DFT results

wurtzite-kesterite Ag2ZnSiS4 by HISS (remark: without LO-TO splitting) => highest zone-center phonon 545 cm-1
SnGeSeTe (#160) by BEEF-vdW (remark: without LO-TO splitting) => highest zone-center phonon 171 cm-1
Al3B2P5 (#160) by GGA-PBEsol (remark: without LO-TO splitting) => highest zone-center phonon 711 cm-1
Ti2InN (#166), at the lattice parameters of Hf2InN by HSE06 (remark: without LO-TO splitting) => highest zone-center phonon 517 cm-1